compound; space group; method; magnetization M [μB per atom]
BiSiTe3; P-31m; optB86b-vdW; 0.00